According to DFT (r2SCAN), Na8Mo2N4S3O in P1 (remark: doubtful: the cell and its end members may not have kept one structure) has a Na₄MoN₂O₂–Na₄MoN₂S₂ mixing energy (P-1 endmembers as reference) of 10.65 meV atom⁻¹.